Crystal  Symmetry  Theory  Result  experiment
LiSnCl3  R3c  r2SCAN  density 3.01 g/cm^3; decomposition energy (negative if stable) 7 meV atom⁻¹; energy of cohesion 3.25 eV per atom  -
Ca2Ga2SiO6(OH)2  I-42m  r2SCAN+rVV10  density 3.57 g/cm^3; decomposition energy (negative if stable) 8 meV atom⁻¹; energy of cohesion 5.37 eV per atom  -
ZrCuSi2  P4/nmm  r2SCAN  density 5.66 g/cm^3; decomposition energy (negative if stable) 23 meV atom⁻¹; energy of cohesion 5.27 eV per atom; total DOS at the Fermi energy 0.36 per eV per atom  -
ZrMo2O8  Pmn21  r2SCAN  density 3.42 g/cm^3; decomposition energy (negative if stable) 8 meV atom⁻¹; energy of cohesion 6.13 eV per atom  ZrMo2O8 (monoclinic, C2/c): density 4.771 g/cm³ (powder, X-ray density, X-ray diffraction)
ZrSiO3  R-3  r2SCAN+U+rVV10  density 4.59 g/cm^3; decomposition energy (negative if stable) 443 meV atom⁻¹  -
Y4CoCu3  Pmm2  r2SCAN  density 5.91 g/cm^3; decomposition energy (negative if stable) 28 meV atom⁻¹; energy of cohesion 4.30 eV per atom; total DOS at the Fermi energy 0.69 per eV per atom  -
MgNiIn4  Cmcm  r2SCAN+rVV10  density 7.09 g/cm^3; decomposition energy (negative if stable) 49 meV atom⁻¹; energy of cohesion 2.99 eV per atom; total DOS at the Fermi energy 0.34 per eV per atom  -
MgPdIn4  I4/mcm  r2SCAN  density 7.34 g/cm^3; decomposition energy (negative if stable) -2 meV atom⁻¹; energy of cohesion 2.87 eV per atom; total DOS at the Fermi energy 0.40 per eV per atom  -
PHS2  Pna21  r2SCAN  density 1.86 g/cm^3; decomposition energy (negative if stable) 30 meV atom⁻¹; energy of cohesion 3.08 eV per atom  -
Zr2Fe2Ni5  C2/m  r2SCAN  density 8.28 g/cm^3; decomposition energy (negative if stable) 57 meV atom⁻¹; energy of cohesion 5.18 eV per atom; total DOS at the Fermi energy 0.72 per eV per atom  -
ThIr3B2  P6/mmm  PBEsol  density 16.79 g/cm^3; decomposition energy (negative if stable) -15 meV atom⁻¹; total DOS at the Fermi energy 0.38 per eV per atom  -
FeB-type YCu  Pnma  r2SCAN  density 5.89 g/cm^3; decomposition energy (negative if stable) -39 meV atom⁻¹; energy of cohesion 4.25 eV per atom; total DOS at the Fermi energy 0.63 per eV per atom  -